Calculations on a Ga atom (bonded to 5 O; 2.55 Å from the defect) at interstitial H (charge -1; as a hydroxyl; nearest metals Ga at 2.6 Å, Zn at 2.6 Å, Zn at 2.8 Å, In at 2.9 Å and In at 3.1 Å) in InGaZnO4 in the amorphous state with r2SCAN (remark: such values missed their lab check; a learned potential made the glass; metals trap two of the electrons, and in HSE06 such forms are almost never as stable as charge +1) yield a ⁷¹Ga QCC (C_Q) of -15.2 MHz and a η (EFG) of 0.81.